r2SCAN+rVV10 gives a Ge atom occupying a C lattice site in rock-salt hafnium(IV) carbide (No. 225) (1 in 16) a mean density of states in a window of roughly ±0.4 eV centred on E_F of 0.133 states/eV per atom.

r2SCAN predicts that a neutral Br vacancy defect in zirconium(III) bromide (No. 193) (24-atom cell) (remark: doubtful) has a mean density of states in a window of roughly ±0.4 eV centred on E_F of 0.345 states/eV per atom.

PBEsol gives a Pb atom occupying an As lattice site (site 2 of 2) in Nb3AsP2 (No. 44) (25% Pb) a mean density of states in a window of roughly ±0.4 eV centred on E_F of 0.338 states/eV per atom.

PBE gives Ir substituting for Pt in CoPtNiAl3 (C2/m) (1 in 4) a mean density of states in a window of roughly ±0.4 eV centred on E_F of 0.511 states/eV per atom, a spin polarization P close to the Fermi level of -10.08 % and a largest on-site spin moment of 0.669 μ_B.

PBE gives Ta3Nb3Ga4 (No. 38) a mean density of states in a window of roughly ±0.4 eV centred on E_F of 0.399 states/eV per atom.

r2SCAN gives a P atom occupying a C lattice site (site 1 of 3) in TiTa3C3 (No. 160) (16.7% P) a mean density of states in a window of roughly ±0.4 eV centred on E_F of 0.355 states/eV per atom.

PBE gives a neutral C vacancy defect in Ta2NbCN2 (No. 1) (36-atom cell) a mean density of states in a window of roughly ±0.4 eV centred on E_F of 0.204 states/eV per atom.

PBEsol gives a freestanding sheet of titanium(III) bromide (remark: doubtful) a mean density of states in a window of roughly ±0.4 eV centred on E_F of 0.763 states/eV per atom and a spin polarization P close to the Fermi level of 97.11 %.